Task: estimate the PBEsol result for Ti substituting for Ni in L12 Ni3Sn (space group Pm-3m) (1 in 24).
Answer: density of states within about 0.4 eV of the Fermi energy 0.664 states/eV per atom

Task: estimate the PBEsol result for the BaMg3La2 (101) surface (space group P4/mmm, no. 123) (11.4 Å thick).
Answer: density of states within about 0.2 eV of the Fermi energy 1.231 states/eV per atom

Q: What does vdW-DF-cx give for LiBaBi (space group P6_3/mmc, no. 194)?
A: The elastic stiffness constant C13 is 17.73 GPa, the elastic stiffness constant C33 is 37.17 GPa, the elastic stiffness constant C44 is 26.04 GPa, the Poisson's ratio (Voigt–Reuss–Hill average) is 0.181, the polycrystalline longitudinal elastic wave velocity v_l is 3.178 km s⁻¹ and the transverse elastic wave velocity in the polycrystal is 1.983 km s⁻¹.

Q: What does vdW-DF3-opt1 give for the Sr3Mg2Al4 (010) surface (space group C2/m, no. 12) (7.2 Å thick)?
A: The density of states within about 0.2 eV of the Fermi energy is 0.669 states/eV per atom.

Task: estimate the BEEF-vdW result for the Zr2VTe4 (110) surface (space group C2/m, no. 12) (11.2 Å thick).
Answer: magnetic moment per atom 0.38 Bohr magnetons per atom

Q: What does PET-OMat-S (machine-learned potential) give for the (100) surface of ScNbCo2Sb2 (space group Pmn21) (10.5 Å film)?
A: The specific surface energy is 1.55 J m⁻².

Q: What does PET-MAD-S 1.6+D3(BJ) (machine-learned potential) give for a sheet of RaGa2Br6 (space group R3) (1 layer)?
A: The E_form is -1.47 eV per atom.

Task: estimate the PBEsol result for SrTaNO2 (space group I4cm, no. 108).
Answer: E_form -2.49 eV per atom